{"compound": "PSr", "space_group": "P-62m", "method": "r²SCAN", "compression modulus [GPa]": 48}
{"compound": "Ca2Cl5Na", "space_group": "Cmcm", "method": "r²SCAN", "compression modulus [GPa]": 23}
{"compound": "As2BaMn2", "space_group": "I4/mmm", "method": "r²SCAN", "compression modulus [GPa]": 50}
{"compound": "Hf7O16Si", "space_group": "P1", "method": "r²SCAN", "compression modulus [GPa]": 172}
{"compound": "Al2Bi5O12", "space_group": "C2/m", "method": "r²SCAN", "compression modulus [GPa]": 131}
{"compound": "Fe16O47Sr16", "space_group": "I4/mmm", "method": "r2SCAN+U", "compression modulus [GPa]": 160}
{"compound": "Ag5Hg4P8Cl5", "space_group": "C2/m", "method": "r²SCAN", "compression modulus [GPa]": 59}
{"compound": "beta1-NiZn", "space_group": "P4/mmm", "method": "r²SCAN", "compression modulus [GPa]": 171}
{"compound": "cubic perovskite AgF3Mg", "method": "r²SCAN", "compression modulus [GPa]": 93}
{"compound": "CsO8P2Ta", "space_group": "P-3", "method": "r2SCAN+rVV10", "compression modulus [GPa]": 25}
{"compound": "AlFeHf", "space_group": "Amm2", "method": "r²SCAN", "compression modulus [GPa]": 135}
{"compound": "LiSbSe2", "space_group": "R-3m", "method": "r²SCAN", "compression modulus [GPa]": 42}